compound & space group & case & measured & theory & remark & compression modulus [GPa] \\
\hline
AlTaNi2 & P4/mmm & - & - & DFT-r2SCAN & - & 201 \\
zinc blende strontium monoxide & - & - & SrO (Fm-3m): bulk modulus = 90.6 GPa (isothermal, powder XRD compression) & AM05 & doubtful & 63 \\
cubic Fe2MnNi & Fm-3m & - & - & DFT-HSE06 & - & 111 \\
cubic perovskite sodium metatantalate & - & - & - & DFT-PBEsol & - & 206 \\
tetragonal Mg4LaAl3 & P4/mmm & cell parameters taken from Mg4LaGa3 & - & DFT-HSE06 & - & 61 \\
monoclinic VNbO4 & P21/m & - & - & PET-OMat-S (machine-learned potential) & - & 94 \\
cubic YAgCuSn & F-43m & - & - & MACE-MPA-0 (machine-learned potential) & - & 79 \\
YGaCO & R-3m & on the lattice of YAlCO & - & DFT-r2SCAN & - & 175 \\